Computed values

formula	symmetry	method	remark	result
thallium protactinium osmium oxide (Tl2PaOs3O12)	R-3m, no. 166	r2SCAN	-	V/N 15.6 A^3/atom
potassium lithium vanadium chloride (KLi2VCl6)	R-3, no. 148	r2SCAN+U+rVV10	-	effective density of states at the valence band edge at room temperature 4.8e+20 per cm³; E(VB) − E(VB−1) in the spin channel of the valence-band maximum 0.07 eV; magnitude of the VBM offset between spin channels 1.00 eV
intermetallic Sc3Pd4Sn	P4/mmm, no. 123	r2SCAN	-	reflectance at a wavelength of 450 nm 33 %; reflectance at a wavelength of 550 nm 41 %; reflectance at a wavelength of 633 nm 53 %; reflectance at a wavelength of 650 nm 56 %
intermetallic PdCu2Zn4	I4/mmm, no. 139	r2SCAN	-	Cu–Zn nearest-neighbor distance 2.54 Å; Pd–Zn nearest-neighbor distance 2.54 Å
intermetallic W8Mn	I4/mmm, no. 139	r2SCAN	metallic, and in good metals electrons carry most of the heat	Pugh ratio (K/G) 2.15; longitudinal sound velocity 5.04 km/s; transverse elastic wave velocity v_t 2.70 km/s; Debye velocity 3.02 km/s; Debye temperature T_D 359 K; κ_min 0.93 W/(m·K)
intermetallic Y4Co4Al	C2/m, no. 12	r2SCAN	-	Y 4d electron count per atom (filled states) 2.1; DOS-weighted average of E − E_F over occupied Y 4d states -1.95 eV; Co 3d electron count per atom (filled states) 7.9; DOS-weighted average of E − E_F over occupied Co 3d states -2.08 eV; Al 3p electron count per atom (filled states) 2.5; DOS-weighted average of E − E_F over occupied Al 3p states -2.50 eV
intermetallic Mg12RuIn6	R-3, no. 148	r2SCAN	-	Bader partial charge averaged over Mg sites 1.30 e; Bader partial charge averaged over Ru sites -2.91 e; Bader partial charge averaged over In sites -2.11 e
hafnium iron germanide (Hf2FeGe2)	C2/m, no. 12	r2SCAN	-	V/N 16.7 A^3/atom